Computed values

Within N12, CoPt5Ni2 (I4/mmm) is found to have a volume of 13.6 Å3/atom.